{"formula": "CuCo", "sg": "No. 166", "case": "-1.5% strain applied along the [11-20] axis", "xc": "MEAM (force field)", "E_strain [meV atom⁻¹]": 1.737, "uniaxial normal stress (compression negative) [GPa]": -3.264}
{"formula": "Al2ZnO4 spinel", "sg": "No. 227", "case": "-3% isotropic strain within the (001) plane", "xc": "rigid-ion Morse (force field)", "E_strain [meV atom⁻¹]": 13.21, "average in-plane stress (tensile positive) [GPa]": -7.884}
{"formula": "chalcopyrite CdSiAs2", "sg": "No. 122", "case": "+4.5% isotropic strain within the (001) plane", "xc": "r2SCAN", "E_strain [meV atom⁻¹]": 23.36, "average in-plane stress (tensile positive) [GPa]": 3.299}
{"formula": "HgS", "sg": "No. 186", "case": "-0.5% isotropic strain within the (10-10) plane", "xc": "SevenNet-l3i5+D3(BJ) (machine-learned potential)", "E_strain [meV atom⁻¹]": 0.232, "average in-plane stress (tensile positive) [GPa]": -0.285}
{"formula": "PtSnZr2S8", "sg": "No. 12", "case": "+1.2% isotropic strain within the (100) plane", "xc": "PBE", "E_strain [meV atom⁻¹]": 1.484, "average in-plane stress (tensile positive) [GPa]": 0.840}
{"formula": "NbTaC2", "sg": "No. 8", "case": "-1.5% strain applied along the [100] axis", "xc": "PET-MAD-S 1.6 (machine-learned potential)", "E_strain [meV atom⁻¹]": 1.848, "uniaxial normal stress (compression negative) [GPa]": -3.532}
{"formula": "tetragonal rutile SnO2", "case": "[100]–[001] shear strain: +2.25%", "xc": "PBE", "E_strain [meV atom⁻¹]": 1.691, "shear stress τ [GPa]": 1.906}
{"formula": "HfNF", "sg": "No. 216", "case": "-1.2% strain applied along the [111] axis", "xc": "LDA", "E_strain [meV atom⁻¹]": 0.896, "uniaxial normal stress (compression negative) [GPa]": -2.079}
{"formula": "GaTlSeTe", "sg": "No. 5", "case": "[100]–[010] shear strain: +3.38%", "xc": "MACE-MPA-0 (machine-learned potential)", "E_strain [meV atom⁻¹]": 0.873, "shear stress τ [GPa]": 0.260}
{"formula": "ZrSi3O8", "sg": "No. 5", "case": "[010]–[100] shear strain: +1.5%", "xc": "PET-OMat-S (machine-learned potential)", "E_strain [meV atom⁻¹]": 0.437, "shear stress τ [GPa]": 0.436}
{"formula": "Fe2HfBaSi2", "sg": "No. 99", "case": "-1.6% isotropic strain within the (100) plane", "xc": "SevenNet-0 (machine-learned potential)", "E_strain [meV atom⁻¹]": 3.611, "average in-plane stress (tensile positive) [GPa]": -1.841}
{"formula": "TaMnCoAl", "sg": "F-43m", "case": "-0.75% uniaxial strain along [110]", "xc": "r2SCAN", "remark": "doubtful: it includes the strain energy of another functional's geometry", "E_strain [meV atom⁻¹]": -0.807}
{"formula": "ZrHf3N4", "sg": "No. 65", "case": "under biaxial strain of +1.5% in the (001) plane, other dimensions fixed", "xc": "MACE-MPA-0 (machine-learned potential)", "E_strain [meV atom⁻¹]": 9.673, "average in-plane stress (tensile positive) [GPa]": 8.398}
{"formula": "Ni3Co3RuFe", "sg": "No. 115", "case": "-1% strain applied along the [100] axis", "xc": "MACE-MPA-0 (machine-learned potential)", "E_strain [meV atom⁻¹]": 0.583, "uniaxial normal stress (compression negative) [GPa]": -1.600}
{"formula": "In7P5As2", "sg": "No. 160", "case": "+0.5% isotropic strain within the (0001) plane", "xc": "PBE+D3(BJ)", "E_strain [meV atom⁻¹]": 0.525, "average in-plane stress (tensile positive) [GPa]": 0.624}
{"formula": "TiHfS2Se2", "case": "free-standing 2D crystal, in-plane εxx = εyy = +0.8%", "xc": "PBEsol", "E_strain [meV atom⁻¹]": 1.290, "average in-plane stress (tensile positive) [N/m]": 0.617}
{"formula": "Nb4AsP3", "sg": "No. 5", "case": "under biaxial strain of +2.4% in the (001) plane, other dimensions fixed", "xc": "PET-OMat-S (machine-learned potential)", "E_strain [meV atom⁻¹]": 24.27, "average in-plane stress (tensile positive) [GPa]": 9.159}
{"formula": "2H-Ge", "case": "[11-20]–[0001] shear strain: +2.4%", "xc": "PBEsol", "E_strain [meV atom⁻¹]": 1.506, "shear stress τ [GPa]": 0.873}
{"formula": "Y2GeSiO7", "sg": "No. 8", "case": "-0.5% isotropic strain within the (010) plane", "xc": "SevenNet-l3i5 (machine-learned potential)", "E_strain [meV atom⁻¹]": 0.443, "average in-plane stress (tensile positive) [GPa]": -1.011}
{"formula": "W4SSe7", "sg": "No. 156", "case": "-2.4% isotropic strain within the (0001) plane", "xc": "PBE+D3(BJ)", "E_strain [meV atom⁻¹]": 18.14, "average in-plane stress (tensile positive) [GPa]": -6.383}
{"formula": "Sn2GeSi", "sg": "P-4m2", "case": "+0.5% biaxial strain in the (001) plane", "xc": "GFN1-xTB (tight binding)", "E_strain [meV atom⁻¹]": 0.299, "average in-plane stress (tensile positive) [GPa]": 0.366}
{"formula": "Si2GeSn", "sg": "No. 25", "case": "-1.6% isotropic strain within the (001) plane", "xc": "SevenNet-l3i5 (machine-learned potential)", "E_strain [meV atom⁻¹]": 4.387, "average in-plane stress (tensile positive) [GPa]": -1.803}
{"formula": "Zr3N2O3", "sg": "Cmcm", "case": "-1% uniaxial strain along [001]", "xc": "PET-OMAD-S (machine-learned potential)", "E_strain [meV atom⁻¹]": 1.060, "uniaxial normal stress (compression negative) [GPa]": -2.463}
{"formula": "hexagonal VSi2", "case": "+1% isotropic strain within the (0001) plane", "xc": "PET-OMAD-S (machine-learned potential)", "E_strain [meV atom⁻¹]": 2.804, "average in-plane stress (tensile positive) [GPa]": 3.531}
{"formula": "Ga2NP", "sg": "No. 156", "case": "under uniaxial strain of +1.5% in the [11-20] direction, other dimensions fixed", "xc": "PET-OMat-S (machine-learned potential)", "E_strain [meV atom⁻¹]": 1.925, "uniaxial normal stress (compression negative) [GPa]": 2.496}
{"formula": "Hf2LaNaO6", "sg": "No. 121", "case": "+2% isotropic strain within the (110) plane", "xc": "r2SCAN", "remark": "doubtful", "E_strain [meV atom⁻¹]": 11.96}
{"formula": "orthorhombic WP2", "case": "[100]–[010] shear strain: +1.12%", "xc": "MACE-MPA-0 (machine-learned potential)", "E_strain [meV atom⁻¹]": 0.632, "shear stress τ [GPa]": 1.235}
{"formula": "AlGaInSb3", "sg": "No. 156", "case": "-2% strain applied along the [1-100] axis", "xc": "PBEsol", "E_strain [meV atom⁻¹]": 2.389, "uniaxial normal stress (compression negative) [GPa]": -1.288}
{"formula": "MgS", "sg": "No. 186", "case": "under biaxial strain of -2.25% in the (11-20) plane, other dimensions fixed", "xc": "PET-MAD-S 1.6+D3(BJ) (machine-learned potential)", "E_strain [meV atom⁻¹]": 9.701, "average in-plane stress (tensile positive) [GPa]": -3.197}
{"formula": "GaAlF6", "sg": "No. 148", "case": "+1.5% isotropic strain within the (0001) plane", "xc": "PBE", "E_strain [meV atom⁻¹]": 0.138, "average in-plane stress (tensile positive) [GPa]": 0.787}
{"formula": "WGeSiO6", "sg": "P2", "case": "-1.6% biaxial strain in the (010) plane", "xc": "rev-vdW-DF2", "E_strain [meV atom⁻¹]": 2.703, "average in-plane stress (tensile positive) [GPa]": -1.491}
{"formula": "W3ZrHf4C8", "sg": "No. 8", "case": "under biaxial strain of +2.4% in the (001) plane, other dimensions fixed", "xc": "SevenNet-0 (machine-learned potential)", "E_strain [meV atom⁻¹]": 23.36, "average in-plane stress (tensile positive) [GPa]": 12.55}